Calculated properties

We ran r2SCAN+rVV10 on the polar Pca2₁ phase of HfO₂ with 3.12 cat.% Sr and 3.12 cat.% Mo (stress-free, one quasi-random Hf30SrMoO64 cell, lowest unconstrained path found for polarization reversal in 32 formula units) (remark: not checked against measurements) and found that its switching barrier Eb is 39.8 meV per formula unit.
We ran r2SCAN+rVV10 on a surface Cu atom (bonded to 9 Cu, and to In of the adsorbate; 0.1 Å below the adsorbate-free surface's top heavy atom; one of 3 alike) beside intact adsorbed InCl3 on Cu(111) (clean surface) (coverage 1.14 per nm²) (remark: at best metastable, as a reacted form is lower) and found that its minimum Cu–Cu bond length is 2.42 Å, its largest bond length d(Cu–Cu) is 2.55 Å and its surface–adsorbate Cu–In bond length is 2.64 Å.
We ran PBEsol ΔSCF on HSE06 geometries on an In atom (bonded to 5 O at 2.08 to 2.19 Å; 2.3 Å from the defect's centre; 1.3 Å into the amorphous In2O3 from the interface) at an O vacancy (charge +2; 2.6 Å into the amorphous In2O3 from the interface) in a stack of amorphous HfO2 on amorphous In2O3 (remark: atoms' shifts narrowly missed their lab check; one small model of the interface; includes a wider rearrangement of the stack) and found that its In 3d binding energy shift relative to the average inside the defect-free amorphous In₂O₃ is 0.38 eV, its initial-state In 3d CLS vs. the mean line of the defect-free a-In₂O₃ interior is 0.38 eV and its final-state contribution to the In 3d core-level shift relative to the mean line inside defect-free amorphous In₂O₃ is 0.00 eV.
When Ti(CH₃)Cl₃ + AlI₃ → TiCl₃I + Al(CH₃)I₂ (gas-phase ligand exchange) is calculated with CCSD(T)//ωB97X-D3(BJ) (remark: not checked against measurements), the reaction enthalpy ΔHr (298 K) is -18.2 kJ mol⁻¹.
When titanium at an interstitial site in hexagonal MoTe₂ is calculated with DD-RSH-CAM (remark: a lower state may be missing; less sure for a partly filled d or f shell; this method missed its lab check), the (1-/0) defect level above the top of the valence band is 0.77 eV and the (1-/0) defect level below the bottom of the conduction band is 0.37 eV.
When a free-standing (100) film of 6 cation layers cut from polar orthorhombic (Pca21) HfO2 (polar axis c, with 1 HCl taken up on each face per 25 Å² cell) is calculated with LDA on r2SCAN+rVV10 geometries (remark: not checked against measurements; the bare film is only metastable), the ΔE_ads per HCl vs. the bare slab (exothermic if negative) is -2.133 eV.
When the reaction Ru(Me-amd)2(CO)2* + H* → Ru(Me-amd)(CO)2* + HMe-amd* on Al/Ru-terminated RuAl(110) (HMe-amd: N,N'-dimethylacetamidine, Me-amd: N,N'-dimethylacetamidinate) is calculated with rev-vdW-DF2 (remark: this method puts whole depositions too far uphill), the ΔE of reaction with adsorbates at infinite separation is -0.32 eV.
When a complex of yttrium on the hafnium site and phosphorus on the silicon site in zircon-type HfSiO₄ (charge +1, spin 1/2, about Cs symmetry, nucleus: O with 1 Si at 1.59 Å, 1 Hf at 2.12 Å and 1 Y at 2.35 Å, 2.52 Å from the atom with the most spin) is calculated with r2SCAN on HSE06 geometries (remark: in a test radical the isotropic part was over 25% off the all-electron value), the ¹⁷O isotropic hyperfine coupling constant is -3.29 MHz and the anisotropic part b of the ¹⁷O hyperfine interaction (A∥ = a_iso + 2b) is -6.54 MHz.
When the sublimation Ga2(CH2SiMe3)4(OSiMe3)2(s) → Ga2(CH2SiMe3)4(OSiMe3)2(g) (CH2SiMe3 has SMILES C[Si](C)(C)[CH2-]) (molecular crystal, space group P-1, 2 formula units per primitive cell, hypothetical packing copied from the In analogue) is calculated with r2SCAN-D4//rev-vdW-DF2 (remark: the same calculation in rev-vdW-DF2 missed its lab check on differences between like compounds), the sublimation energy excluding zero-point and thermal contributions is 139.2 kJ mol⁻¹, the heat of sublimation at 298 K (approximated as static energy − 2RT) is 134.2 kJ mol⁻¹ and the D4 contribution to ΔE_sub (static) is 108.2 kJ mol⁻¹.
When an iron adatom on gold (100) is calculated with transition-state theory on RPBE with r2SCAN+rVV10's prefactor (remark: the same calculation in r2SCAN+rVV10 missed its lab check on barriers; the prefactor is assumed, and may be tenfold off), the Γex per path for adatom exchange with a surface atom at 25 °C is 5.6e+10 s⁻¹ and the Γex per path for adatom exchange with a surface atom at 100 °C is 1.4e+11 s⁻¹.
We ran optB88-vdW//rev-vdW-DF2 on the reaction cod* → cyclo[CCH2CH2CHCHCH2CH2CH]* + H* on Ir(100) (cod: 1,5-cyclooctadiene) (remark: not checked against measurements) and found that its ΔE of reaction with adsorbates at infinite separation is -0.10 eV.
We ran DFT (r2SCAN) on a complex of an oxygen vacancy defect and germanium on the lanthanum site in hexagonal La₂O₃ (charge +1, on the O site with 4 La at 2.37 to 2.45 Å, atom: O with 5 La at 2.41 to 2.77 Å, 3.5 Å from the defect) and found that its net Bader charge on O in the ground state is -1.41 e and its change in O Bader charge relative to the perfect crystal is 0.03 e.